Computed values

Ru2CrSi (space group Fm-3m), double counting: fixed, bands: r2scan, kelvin: 600 / r2SCAN+DMFT at 600 K with a fixed double counting, paramagnetic / long-lived local magnetic moment (DMFT): 2.29 Bohr magnetons / instantaneous local moment from dynamical mean-field theory: 2.75 Bohr magnetons